DFT results

- RhCl(CO)2* + H* → Rh(CO)2* + HCl* on Rh(100): harmonic transition-state theory on RPBE//rev-vdW-DF2 (remark: close to its periodic image, so may depend on the cell's size; the path's real top is probably higher; only an estimate, as no saddle converged; a reactant or product has no intact minimum) log10(kf/s⁻¹) at 200 °C, per site at unit coverages -1.0, log10(kf/s⁻¹) at 300 °C, per site at unit coverages 1.7, log10(kf/s⁻¹) at 400 °C, per site at unit coverages 3.6
- cleavage of SiH2Cl2* into SiHCl2* and H* on CsCl-structured RuSi(110) with Ru/Si termination and 12.3 preadsorbed O per nm², 0.97 nm² surface supercell: harmonic transition-state theory on rev-vdW-DF2 (remark: this method missed its lab check on clean surfaces' barriers; the surface itself rearranges; it may split as it lands; the layer has a lower arrangement that the search missed; the search may have missed a lower arrangement of the layer; may include a further rebuilding of the surface; no saddle, and the path may rise further) lg(k_fwd/s⁻¹) at 200 °C 6.7, lg(k_fwd/s⁻¹) at 300 °C 7.5, lg(k_fwd/s⁻¹) at 400 °C 8.1
- reaction NiCp(NO)* → Ni(Cp)* + NO* on Ni-terminated δ-Ni2Si(100) (axes b < a < c): harmonic transition-state theory on optB88-vdW//rev-vdW-DF2 (remark: the same calculation in rev-vdW-DF2 missed its lab check on barriers; an adsorbate's ring lies on the surface, and has nearly left its metal) lg(k_fwd/s⁻¹) at 200 °C 7.7, lg(k_fwd/s⁻¹) at 300 °C 8.8, lg(k_fwd/s⁻¹) at 400 °C 9.6
- elementary step CH3CCHCCH* + * → CH3CCHC* + CH* on Al-terminated Ni2Al3(10-11): harmonic transition-state theory on optB88-vdW//rev-vdW-DF2 (remark: the same calculation in rev-vdW-DF2 missed its lab check on barriers) lg(k_fwd/s⁻¹) at 200 °C -1.3, lg(k_fwd/s⁻¹) at 300 °C 1.3, lg(k_fwd/s⁻¹) at 400 °C 3.1, log10 of the reverse rate coefficient in s⁻¹ per surface site at 300 °C, for unit coverages of the reacting species -8.0
- reaction TiCpCl3* → TiCl3* + (Cp)* on Si/Ti-terminated C54-TiSi2(131) (axes a < b < c): harmonic transition-state theory on rev-vdW-DF2 (remark: this method missed its lab check on barriers; it probably has a faster way to split; DFT didn't follow the whole path) lg(k_fwd/s⁻¹) at 200 °C 1.9, lg(k_fwd/s⁻¹) at 300 °C 3.9, lg(k_fwd/s⁻¹) at 400 °C 5.3, log10 of the reverse rate coefficient in s⁻¹ per surface site at 300 °C, for unit coverages of the reacting species -10.3, log10 of the reaction probability per incident gas molecule at 300 °C 0.0
- the reaction Mo(CH2CHCH2)Cp(CO)2* → Mo(CH2CHCH2)Cp(CO)* + CO* on Mo(110) precovered with 9.1 NH per nm², 1.75 nm² cell: harmonic transition-state theory on r²SCAN+rVV10//rev-vdW-DF2 (remark: the same calculation in rev-vdW-DF2 missed its lab check on clean surfaces' barriers; the layer has a lower arrangement that the search missed; may be too fast, as any rise to the separated fragments isn't counted) lg(k_fwd/s⁻¹) at 200 °C 1.0, lg(k_fwd/s⁻¹) at 300 °C 3.2, lg(k_fwd/s⁻¹) at 400 °C 4.8, log10 of the probability of reaction per impinging gas molecule at 300 °C, provided the layer does not block it 0.0
- breakdown of CCHCCC already adsorbed on Al/Ru-terminated RuAl(110) into CCHCC* and adsorbed C: harmonic transition-state theory on r²SCAN+rVV10//rev-vdW-DF2 (remark: the same calculation in rev-vdW-DF2 missed its lab check on barriers; the slab's lower magnetic state isn't used) lg(k_fwd/s⁻¹) at 200 °C 2.3, lg(k_fwd/s⁻¹) at 300 °C 4.1, lg(k_fwd/s⁻¹) at 400 °C 5.5, log10 of the reverse rate coefficient in s⁻¹ per surface site at 300 °C, for unit coverages of the reacting species -1.3
- the reaction CH3C(CH2)OH* → CH3C(CH)OH* + H* on Pt(111): harmonic transition-state theory on r²SCAN+rVV10//rev-vdW-DF2 (remark: the same calculation in rev-vdW-DF2 missed its lab check on barriers) lg(k_fwd/s⁻¹) at 200 °C 7.7, lg(k_fwd/s⁻¹) at 300 °C 8.6, lg(k_fwd/s⁻¹) at 400 °C 9.3, log10 of the reverse rate coefficient in s⁻¹ per surface site at 300 °C, for unit coverages of the reacting species 6.0, log10 of the reaction probability per incident gas molecule at 300 °C 0.0
- the reaction MoCl4* + H* → MoCl3* + HCl* on Si-terminated Mo5Si3(110): harmonic transition-state theory on RPBE//rev-vdW-DF2 (remark: a bond is so stretched that an adsorbate may be little more than its pieces; the barrier may be far too high, as the path may not begin at the reactant's lowest pose; the path may not begin at the reactant's pose; only an estimate, as no saddle converged; further bonds break past the saddle) log10(kf/s⁻¹) at 200 °C, per site at unit coverages -9.7, log10(kf/s⁻¹) at 300 °C, per site at unit coverages -5.6, log10(kf/s⁻¹) at 400 °C, per site at unit coverages -2.7
- SiClCH3* dissociation into CH3* and SiCl* on the Co/Si-terminated CoSi2(110) surface: harmonic transition-state theory on r²SCAN+rVV10//rev-vdW-DF2 (remark: the same calculation in rev-vdW-DF2 missed its lab check on barriers) lg(k_fwd/s⁻¹) at 200 °C 2.0, lg(k_fwd/s⁻¹) at 300 °C 3.8, lg(k_fwd/s⁻¹) at 400 °C 5.0, log10 of the reverse rate coefficient in s⁻¹ per surface site at 300 °C, for unit coverages of the reacting species 1.1
- reaction Ru(dmpd)2* + O* → Ru(CH3C(CH2)CC(CH2)CH3)(dmpd)* + OH* on Ru(10-11), dmpd: 2,4-dimethylpentadienyl: harmonic transition-state theory on r²SCAN+rVV10//rev-vdW-DF2 (remark: the same calculation in rev-vdW-DF2 missed its lab check on barriers) log10(kf/s⁻¹) at 200 °C, per site at unit coverages 5.0, log10(kf/s⁻¹) at 300 °C, per site at unit coverages 6.5, log10(kf/s⁻¹) at 400 °C, per site at unit coverages 7.5
- elementary step CF3C(O)2CC(CF3)O* + * → CF3C(O)CC(CF3)O* + O* on Ir(100): harmonic transition-state theory on r²SCAN+rVV10//rev-vdW-DF2 (remark: the same calculation in rev-vdW-DF2 missed its lab check on barriers) lg(k_fwd/s⁻¹) at 200 °C 10.3, lg(k_fwd/s⁻¹) at 300 °C 10.9, lg(k_fwd/s⁻¹) at 400 °C 11.3, log10 of the reverse rate coefficient in s⁻¹ per surface site at 300 °C, for unit coverages of the reacting species 4.3